Calculated properties

We ran r2SCAN on HSE06 geometries on Ti_Si–H_i in β-silicon nitride (charge 0, spin 1/2, about Cs symmetry, nucleus: Si with 4 N at 1.73 to 1.74 Å, 4.64 Å from the atom with the most spin) (remark: the isotropic part lacks core polarization) and found that its ²⁹Si isotropic hyperfine coupling constant is -7.74 MHz and its b(²⁹Si) (A∥ = a + 2b) is -0.54 MHz. When B on Si's site next to interstitial Cr in diamond cubic Si (space group Fd-3m) (charge 0, spin 5/2, about C3v symmetry, nucleus: Si with 1 B at 2.16 Å, 3 Si at 2.37 to 2.46 Å and 1 Cr at 2.59 Å, 2.59 Å from the atom with the most spin, mean of 3 alike) is calculated with hybrid DFT (HSE06) (remark: the isotropic part lacks core polarization), the ²⁹Si isotropic hyperfine coupling constant is 4.65 MHz and the b(²⁹Si) (A∥ = a + 2b) is -1.54 MHz. When B_Si–O_C in 4H-silicon carbide (4H polytype, charge 0, spin 1/2, on the hexagonal site of C and the quasi-cubic site of Si, about Cs symmetry, nucleus: Si with 4 C at 1.88 to 1.90 Å, 3.06 Å from the atom with the most spin, mean of 2 alike) is calculated with r2SCAN on HSE06 geometries (remark: the isotropic part lacks core polarization), the ²⁹Si isotropic hyperfine coupling constant is -39.7 MHz and the b(²⁹Si) (A∥ = a + 2b) is -2.30 MHz. We ran PBEsol on HSE06 geometries on F on O's site next to a vacancy of N in Si2N2O (space group Cmc21) (charge -1, spin 1/2, about C1 symmetry, nucleus: Si with 1 O at 1.64 Å, 2 N at 1.74 to 1.76 Å and 1 Si at 2.52 Å, 3.6 Å from the atom with the most spin) (remark: the isotropic part lacks core polarization) and found that its ²⁹Si isotropic hyperfine coupling constant is -257 MHz and its b(²⁹Si) (A∥ = a + 2b) is -10.2 MHz. When the point defect V_O in α-quartz silica (space group P3_221) (charge +1, spin 1/2, about C1 symmetry, nucleus: Si with 4 O at 1.58 to 1.82 Å, part of the defect, 4.45 Å from the atom with the most spin) is calculated with r2SCAN on HSE06 geometries (remark: this charge is never the stable one; the isotropic part lacks core polarization), the ²⁹Si isotropic hyperfine coupling constant is -0.01 MHz and the b(²⁹Si) (A∥ = a + 2b) is -0.29 MHz. We ran r2SCAN on HSE06 geometries on the point defect Fe_i in zinc-blende SiGe (an ordered alloy, charge 0, spin 1, about Td symmetry, nucleus: Si with 4 Ge at 2.39 to 2.40 Å, 4.61 Å from the atom with the most spin, mean of 12 alike) (remark: the isotropic part lacks core polarization) and found that its ²⁹Si isotropic hyperfine coupling constant is -3.83 MHz and its b(²⁹Si) (A∥ = a + 2b) is -0.49 MHz.